Task: estimate the HSE06 on r2SCAN geometries result for Ga-site Ni at a perfect 60° dislocation with Ga core in gallium phosphide (#216) (Burgers vector 1/2⟨110⟩, line along ⟨110⟩, glide plane (111), core structure: glide set, with a 5/7 ring and a single period, one defect per 15.4 Å of line) (remark: the same calculation in r2SCAN missed its lab check in Si).
Answer: dislocation binding energy for a Fermi level 0.28 eV above the valence band maximum, positive if attractive 1.29 eV and dislocation binding energy for a Fermi level 1.51 eV above the valence band maximum, positive if attractive 0.81 eV

Q: What does HSE06 on r2SCAN geometries give for In-site Al at the 30° P-core Shockley partial in indium phosphide (#216) (Burgers vector 1/6⟨112⟩, line along ⟨110⟩, glide plane (111), core structure: glide set, with its core atoms paired along the line, one defect per 16.7 Å of line) (remark: the same calculation in r2SCAN missed its lab check in Si)?
A: The dislocation binding energy for a Fermi level 0.55 eV above the valence band maximum, positive if attractive is 0.15 eV and the dislocation binding energy for a Fermi level 1.29 eV above the valence band maximum, positive if attractive is 0.15 eV.

Task: estimate the DFT (r2SCAN) result for Si-site Mo at the 90° C-core Shockley partial in silicon carbide (#216) (Burgers vector 1/6⟨112⟩, line along ⟨110⟩, glide plane (111), core structure: glide set, with the double-period reconstruction, one defect per 12.3 Å of line) (remark: this method missed its lab check in Si).
Answer: dislocation binding energy for a Fermi level 0.52 eV above the valence band maximum, positive if attractive 1.32 eV and dislocation binding energy for a Fermi level 1.72 eV above the valence band maximum, positive if attractive 1.86 eV

Task: estimate the RPBE on PBEsol geometries result for substitutional Cu on the Au site at the 1/2⟨110⟩ 60° dislocation in gold (#225) (slip vector 1/2⟨110⟩ on (111), line sense along ⟨110⟩, one defect per 8.7 Å of dislocation length) (remark: the same calculation in r2SCAN missed its lab check in other metals).
Answer: segregation energy to the dislocation, sign chosen so that positive means attraction 0.07 eV

Task: estimate the HSE06 on r2SCAN geometries result for Sb substituting for Al at the Al core of a 90° Shockley partial in aluminum antimonide (#216) (Burgers vector 1/6⟨112⟩, line along ⟨110⟩, glide plane (111), core structure: glide set, with the double-period reconstruction, one defect per 17.5 Å of line) (remark: the same calculation in r2SCAN missed its lab check in Si).
Answer: binding energy to the dislocation in charge state 0 (positive = attractive) 0.57 eV

Task: estimate the HSE06 on r2SCAN geometries result for B interstitial at the 90° Shockley partial dislocation in carbon (#227) (Burgers vector 1/6⟨112⟩, line along ⟨110⟩, glide plane (111), core structure: glide set, with the double-period reconstruction, one defect per 10.1 Å of line) (remark: the same calculation in r2SCAN missed its lab check in Si).
Answer: dislocation binding energy for a Fermi level 0.01 eV above the valence band maximum, positive if attractive 7.25 eV and dislocation binding energy for a Fermi level 4.81 eV above the valence band maximum, positive if attractive 8.13 eV

Task: estimate the dielectric-dependent r2SCAN hybrid on r2SCAN geometries result for F_i at the Lomer dislocation in germanium (#227) (Burgers vector 1/2⟨110⟩, line along ⟨110⟩, glide plane (001), core structure: 5/7 ring, one defect per 16.1 Å of line) (remark: the same calculation in r2SCAN missed its lab check in Si; an electronic state is unsure; the crystal between the cell's cores is strongly sheared).
Answer: binding energy to the dislocation in charge state +1 (positive = attractive) 1.13 eV

Q: What does HSE06 on r2SCAN geometries give for Li interstitial at a threading edge dislocation in aluminum nitride (#186) (Burgers vector 1/3⟨11-20⟩, line along [0001], glide plane (1-100), core structure: 4 ring, one defect per 10.0 Å of line) (remark: the same calculation in r2SCAN missed its lab check in Si; the clean core has a lower form, which was corrected for; the core shifts or is rebuilt, so it depends on the defects' spacing)?
A: The binding energy to the dislocation in charge state +1 (positive = attractive) is 1.53 eV.